Calculated properties

crystal  space group  system  functional  near-Fermi-level density of states (DOS, window half-width ≈ 0.2 eV) [states/eV per atom]
Mg4YCu2 (10-11)  R-3m, No. 166  d_slab = 4.1 Å  DFT (LDA)  0.689